First-principles data

Compound & Case & Functional & Remark & Result \\
\hline
HBr/anatase-TiO$_{2}$(101) (coverage 0.9 nm⁻², clean starting surface) & 1.16 nm² supercell & r2SCAN+rVV10 & - & slab VBM vs. vacuum -7.32 eV; vacuum-aligned CBM energy of the slab -5.32 eV \\
(110) surface of ZnF$_{2}$ with one extra ZnF$_{2}$ unit & 1.65 nm² supercell & r2SCAN+rVV10 & - & slab VBM vs. vacuum -8.20 eV; vacuum-aligned CBM energy of the slab -4.39 eV \\
Ge(100)-2×1 with the dangling bond of every dimer atom saturated by one H & etch step (*Ge)2(*GeH)GeH + HF(g) → (*Ge)(*GeH)GeHF + *GeH (HF breaking the Ge-Ge back bond), cell area 1.28 nm² & r2SCAN+rVV10 & its k-points omit Γ, so the gap may be too wide & vacuum-referenced highest occupied eigenvalue of the slab prior to the step -4.93 eV; lowest unoccupied level of the slab relative to the vacuum level before reaction -3.54 eV \\
2×1-reconstructed Si(100) with both atoms of each dimer terminated by one H apiece & full inhibitor layer of acetic acid (bound by AcOH + H* → C2H3O2* + H2), 1.18 nm² supercell, coverage of 6.8 molecules/nm² & r2SCAN+rVV10 & this layer may not form & HOMO level of the slab relative to vacuum -3.82 eV; slab CBM position on the absolute (vacuum) energy scale -2.27 eV \\
methylated a-SiO$_{2}$ representing SiOCH, with surface densities of 2.8 nm⁻² for Si-CH$_{3}$ and 1.4 nm⁻² for OH & full inhibitor layer of phenylphosphonic acid (bound by PhPO3H2 + OH* → PC6H6O3* + H2O), 1.45 nm² supercell, coverage of 0.7 molecules/nm² & r2SCAN+rVV10 & another form might fill its gaps; one patch of a glass that a learned potential made; the slab may have a lower form; this layer may not form & HOMO level of the slab relative to vacuum -6.72 eV; slab CBM position on the absolute (vacuum) energy scale -1.76 eV \\
hydroxylated ($\bar{1}$11) surface of monoclinic HfO$_{2}$ (2.3 μ1-OH and 2.3 bridging OH per nm²) with 6.1 HF per nm² adsorbed & 1.31 nm² supercell & HSE06//r2SCAN+rVV10 & a rebuilt layer, which a real surface needn't reach & slab VBM vs. vacuum -7.97 eV; vacuum-aligned CBM energy of the slab -1.97 eV \\
GaN(10-10), with one NH2 on each top Ga and one H on each top N & reaction N-GaMe2* + NH2 → N-GaMe(CH2)* + NH3 (hydrogen abstraction by a radical; following N-H* + GaMe3 → N-GaMe2* + CH4; the grafted Ga is bonded to one N and one NH2 of the surface), 0.99 nm² cell & r2SCAN+rVV10 & - & E$_{HOMO}$ (slab, vs. vacuum, after reaction, any gas product removed) -5.16 eV; lowest unoccupied orbital energy of the slab on the vacuum scale after the step, once any gaseous product has left -2.62 eV; Δμ$_{⊥}$ per cell after the step vs. the surface before it (positive outward, any gas product removed) 0.00 e Å \\
initially clean w-ZnO(10$\bar{1}$0) after exchanging 0.7 O per nm² for 2 Br each & 1.34 nm² supercell & HSE06//r2SCAN+rVV10 & - & slab VBM vs. vacuum -7.02 eV; vacuum-aligned CBM energy of the slab -4.45 eV \\
amorphous Ta2O5 with 4.7 OH per nm² & full inhibitor layer of (dimethylamino)trimethylsilane (bound by SiMe3(NMe2) + H* → SiC3H9* + C2H7N), 1.27 nm² cell, 3.9 molecules per nm² & r2SCAN+rVV10 & one patch of a glass that a learned potential made; the slab has a lower form & HOMO level of the slab relative to vacuum -6.34 eV; slab CBM position on the absolute (vacuum) energy scale -2.58 eV \\
HF/fluorinated α-Al$_{2}$O$_{3}$(0001), θ(HF) = 1.5 nm⁻², bridging F before adsorption 15.3 nm⁻² & 1.37 nm² supercell & HSE06//r2SCAN+rVV10 & a rebuilt layer, which a real surface needn't reach & slab VBM vs. vacuum -8.86 eV; vacuum-aligned CBM energy of the slab -1.21 eV \\
β-phase Si$_{3}$N$_{4}$ (0001) surface functionalized with NH$_{2}$ at 6.0 groups/nm² and NH at 6.0 groups/nm² & etch step (*N)2(*NH)SiF + PF5(g) → (*N)2SiF2···*NH(PF4) (PF5 adding across the Si-N back bond (to *NH)), cell area 1.50 nm² & r2SCAN+rVV10 & - & vacuum-referenced highest occupied eigenvalue of the slab prior to the step -4.42 eV; lowest unoccupied level of the slab relative to the vacuum level before reaction -0.56 eV \\
wurtzite CoO(0001) with 5.7 bridging OH per nm² (a model of cobalt's native oxide) & inhibitor layer of acetylacetone (enol) (bound by Hacac + OH* → C5H7O2* + H2O), 1.40 nm² cell, 0.7 molecules per nm² & r2SCAN+rVV10 & - & HOMO level of the slab relative to vacuum -3.75 eV; slab CBM position on the absolute (vacuum) energy scale -2.82 eV \\
fluorinated bixbyite In$_{2}$O$_{3}$(111) surface with 3.4 bridging F/nm² & etch step *InF + HCl(g) → *InF-Cl + H (on 1 O) (HCl splitting its H-Cl bond), at a site with one In that starts bonded to O at 2.15, O at 2.16, O at 2.20, O at 2.25, O at 2.27 and F at 2.28 Å, 1.78 nm² cell & r2SCAN+rVV10 & - & vacuum-referenced highest occupied eigenvalue of the slab prior to the step -7.26 eV; lowest unoccupied level of the slab relative to the vacuum level before reaction -5.52 eV \\
Si0.5Ge0.5(100), with OH on each dimer's Si and H on its Ge, on alternate sides of the row & etch step (*Ge)(*GeH)(*Si)Si(OH) + H2O(g) + H2O(g) → (*GeH)(*Si)Si(OH)2 + *GeH + H2O(g) (H2O breaking the Si-Ge back bond, with a second H2O as the proton's relay), at the Si that starts bonded to O at 1.66, Si at 2.36, Ge at 2.39 and Ge at 2.47 Å, whose 2.39 Å bond breaks, 1.22 nm² cell & r2SCAN+rVV10 & its k-points omit Γ, so the gap may be too wide; one random arrangement of the alloy & vacuum-referenced highest occupied eigenvalue of the slab prior to the step -4.72 eV; lowest unoccupied level of the slab relative to the vacuum level before reaction -3.24 eV; vacuum-aligned highest occupied level of the product slab, free of gaseous products -4.73 eV \\
OH-covered Cu$_{2}$O(100) (5.6 bridging OH per nm²), a model for native Cu oxide & full inhibitor layer of 3-hexyne (bound by hexyne + H* → C6H11*), 1.43 nm² supercell, coverage of 2.8 molecules/nm² & r2SCAN+rVV10 & this layer may not form & HOMO level of the slab relative to vacuum -3.78 eV; slab CBM position on the absolute (vacuum) energy scale -2.66 eV \\
(0001) face of 4H-SiC with one fluorine atom bonded to every surface silicon atom & etch step (*C)3SiF + HF(g) → (*C)2SiF2 + *CH (HF breaking the Si-C back bond), cell area 0.98 nm² & r2SCAN+rVV10 & on the hexagonally stacked one of this polytype's two terraces & vacuum-referenced highest occupied eigenvalue of the slab prior to the step -8.52 eV; lowest unoccupied level of the slab relative to the vacuum level before reaction -5.74 eV; Δμ$_{z}$ per cell (TS − initial surface, z pointing out of the surface) 0.06 e Å \\
AlN(10$\bar{1}$0) with coadsorbed OH (one on each surface Al) and H (one on each surface N) & etch step *Al + *OH + HBr(g) → *Al-Br + H2O(g) (HBr turning OH into H2O), cell area 0.93 nm² & r2SCAN+rVV10 & the surface is metastable, as it has a lower form & vacuum-referenced highest occupied eigenvalue of the slab prior to the step -6.95 eV; lowest unoccupied level of the slab relative to the vacuum level before reaction -1.85 eV; vacuum-aligned highest occupied level of the product slab, free of gaseous products -7.26 eV; lowest unoccupied orbital energy ε$_{LUMO}$ of the slab relative to E$_{vac}$ (post-step, any volatile product removed) -2.18 eV \\
initially clean monoclinic ZrO$_{2}$($\bar{1}$11) with 3.0 × 10¹⁴ O atoms per cm² replaced, each by 2 Br atoms & 1.33 nm² supercell & r2SCAN+rVV10 & - & slab VBM vs. vacuum -7.06 eV; vacuum-aligned CBM energy of the slab -4.14 eV \\
GaAs (110) surface, bare before adsorption, with 3.0 × 10¹⁴ Cl atoms/cm² adsorbed & 1.35 nm² supercell & HSE06//r2SCAN+rVV10 & a rebuilt layer, which a real surface needn't reach; r2SCAN+rVV10 missed its lab check on level shifts & slab VBM vs. vacuum -6.03 eV; vacuum-aligned CBM energy of the slab -4.43 eV \\
clean Si(001)-2×1, with its top layer of Sb & reaction Al (adatom) + Sb (top layer) → Al (top layer) + Sb (adatom) (incorporation of an adatom), cell area 2.36 nm² & r2SCAN+rVV10 & its k-points omit Γ, so the gap may be too wide & highest occupied level of the slab (with Al as an adatom, relative to vacuum) -4.75 eV; lowest unoccupied level of the slab (with Al as an adatom, relative to vacuum) -3.97 eV; highest occupied level of the slab (with Al in the top layer, and the Sb atom that it displaced as an adatom nearby, relative to vacuum) -5.35 eV; lowest unoccupied level of the slab (with Al in the top layer, and the Sb atom that it displaced as an adatom nearby, relative to vacuum) -4.50 eV \\
1L-MoS$_{2}$ after adsorption of 1.4 F/nm² & 1.40 nm² supercell & r2SCAN+rVV10 & - & slab VBM vs. vacuum -6.38 eV; vacuum-aligned CBM energy of the slab -4.80 eV \\
hydroxylated β-Ga2O3(010), with 5.8 terminal OH and 5.8 bridging OH per nm² & etch step HCl(g) → Cl (on 1 Ga) + H (on 1 OH) (HCl splitting its H-Cl bond, starting over Ga and O), cell area 1.37 nm² & r2SCAN+rVV10 & - & vacuum-referenced highest occupied eigenvalue of the slab prior to the step -6.92 eV; lowest unoccupied level of the slab relative to the vacuum level before reaction -3.52 eV; outward dipole moment of the cell with the products adsorbed, relative to the unreacted surface -0.08 e Å \\